First-principles data

[PET-OMat-S (machine-learned potential)] MnPd2Pb (Fm-3m, No. 225), +2.4% (001) biaxial strain, out-of-plane dimension fixed (remark: without LO-TO splitting): highest optical phonon frequency at Γ = 131 1/cm